Q: What does r²SCAN give for the (0001) face of IrNRe$_4$ [No. 187]?
A: The E$_{vac}$ − E$_F$ is 5.78 eV.

Q: What does r²SCAN give for HfIn$_2$N$_2$ [No. 164]?
A: The E$_f$ is -0.72 eV atom⁻¹.